ScInS3 (Fddd) by r2SCAN meta-GGA => density ρ 3.83 g/cm³, E_compound − E_competing phases 56 meV/atom, cohesive energy 4.48 eV/atom
InGa3O6 (Cm) by r2SCANh => formation energy -2.03 eV/atom
Rh5Ge3 (Pbam) by r2SCAN meta-GGA => density ρ 10.72 g/cm³, E_compound − E_competing phases 25 meV/atom, cohesive energy 5.33 eV/atom, DOS at the Fermi level 0.61 per eV per atom; vs experiment: density = 10.6 g/cm³ (orthorhombic, pycnometry)
Cd3BeS4 (Pmn21), (120) surface by r2SCAN+rVV10 => E_surf 0.59 J/m²
olivine lithium tetrachlorozincate by Boltzmann equation in r2SCAN => mean fractional phonon linewidth at T = 300 K from r²SCAN Boltzmann transport calculations 16.10 %
BaZn2Si2O7 (Cmcm) by DD-r2SCANH with spin-orbit coupling => computed E_g 7.22 eV
ZnTaO3 (P-1) by r2SCAN meta-GGA => volume per atom 13.7 Å^3/atom
Hf2N2S (Immm) by derived from AMSET without the carriers' screening of phonons (r2SCAN's bands fitted to HSE06's, with spin-orbit coupling), and from the phonons' Boltzmann equation (r2SCAN+rVV10) => maximum p-type thermoelectric figure of merit at 600 K (κ_L scaled from 300 K) 0.0474
Ca3YZn4 (Amm2) by r2SCAN meta-GGA => shear modulus G 14 GPa, Young's modulus of elasticity 37 GPa
AgCuAl2Se4 (I-42m) by r2SCAN meta-GGA => net spin moment 0.00 μ_B/atom
NaZn2GaTe4 (I-42m) by HSE06 with independent particles, at long wavelengths => static-limit birefringence Δn(0) at the HSE06 independent-particle level 0.002, static refractive index (HSE06, independent-particle approximation) 2.57
Ta3W2Mo4 (I4/mmm) by r2SCAN+rVV10 => formation energy -0.16 eV/atom